r2SCAN gives LaPdGe (I41md) a mean atomic volume of 23.2 A^3/atom.

PBEsol gives ThCdAg2Te4 (P2/m) a lowest ω_opt(Γ) (< 0 if imaginary) of -28.75 1/cm.

PBEsol+D3(BJ) gives AuF3 (P6322) a lowest ω_opt(Γ) (< 0 if imaginary) of 77.31 1/cm.

SevenNet-l3i5 (machine-learned potential) predicts that Zn3Rh2Y (P6/mmm) has a compression modulus of 126 GPa.

r2SCAN gives Mg3BN3 (P4/mmm) (+1.2% shear strain between [110] and [001]) a strain-induced change in total energy of 0.140 meV/atom and a τ_shear of 0.333 GPa.

HISS+SOC gives CuRh2Zr (Fm-3m) (on the lattice of NbRh2Cu) a calculated band gap of 0.00 eV.

r²SCAN+rVV10 gives rutile SnO2 (P42/mnm) (+3% shear strain between [100] and [001]) a strain-induced change in total energy of 3.429 meV/atom and a τ_shear of 3.042 GPa.

r2SCAN gives GeSi2C2Sn (P3m1) a DOS within ~0.2 eV of EF of 0.120 states/eV per atom, a product of resistivity and electron mean free path, averaged over directions of 44.51 10⁻¹⁶ Ω m², a basal-plane ρλ of 37.16 10⁻¹⁶ Ω m² and a bulk resistivity × MFP, c direction of 73.67 10⁻¹⁶ Ω m².